DFT results

PET-OMat-S (machine-learned potential) gives trigonal ordered PbS$_{0.5}$Se$_{0.5}$ (space group P3m1, no. 156) a lowest zone-center optical phonon frequency (negative if imaginary) of 36.75 1/cm.